monoclinic holmium rhenium carbide (Ho2Re2C3) (C2/m) | GGA-PBEsol | G-modulus: 108 GPa | Young's modulus: 272 GPa
monoclinic SbSe2 (C2/m), gap: HSE06, wavelength: 589, thickness: 500 | an independent-particle absorption spectrum (r2SCAN, shifted to HSE06's gap) | theoretical offset of the absorption edge above Eg: 0.18 eV | index of refraction n for 589 nm light: 4.65 | double refraction for 589 nm light: 1.597
Ta2NbSe2S4 (Cm) | r2SCAN+rVV10 | atomic volume: 20.7 Å³/atom
K2CO3 (P63/mmc) | rev-vdW-DF2 | theoretical band gap: 3.41 eV
D019 MgCd3 (P63/mmc) | r²SCAN | ρ: 7.14 g/cm^3 | formation energy with respect to competing phases: -4 meV/atom | atomisation energy per atom: 1.29 eV per atom | electronic density of states at the Fermi level N(EF): 0.28 per eV per atom
Cd5SeS4 (R3m) | strained cells' levels (r2SCAN, without spin-orbit coupling) | deformation potential constant for holes: 2.1 eV
monoclinic BeSiAsP (Cc) | an optimally tuned hybrid with spin-orbit coupling | theoretical band gap: 1.81 eV
rhombohedral magnesium zinc titanium oxide (MgZnTi2O6) (R3) | DD-r2SCANH with spin-orbit coupling | theoretical band gap: 5.62 eV
rhombohedral lithium tantalum oxide (Li2Ta4O11) (R-3c) | r2SCANh | formation energy from the elements: -3.00 eV per atom
rhombohedral ZnAlAsS (R3m) | r²SCAN | ρ: 3.89 g/cm^3 | formation energy with respect to competing phases: 3 meV/atom | atomisation energy per atom: 3.52 eV per atom
orthorhombic LaNi3In6 intermetallic (Pmmn) | Meep, on r2SCAN | wire-grid extinction ratio (ER) at λ = 193 nm: 11.0 dB | WGP transmittance at 193 nm: 28 %
G-phase Nb6Ni16Si7, (110) face, without spin polarization | r²SCAN | surface formation energy: 2.50 J/m²